DFT results

compound  case  theory  remark  shortest N–N bond [Å]  longest N-N bond distance [Å]  N–Ti bond length to the surface [Å]  height relative to the topmost heavy atom of the surface before adsorption [Å]
hydroxylated anatase TiO2(001), with 4.7 terminal OH per nm²  N atom (bonded to 2 N, and to Ti of the surface) of intact adsorbed benzotriazole, coverage 0.78 per nm²  r2SCAN+rVV10  the real surface's full reconstruction is left out  1.30  1.34  2.35  0.6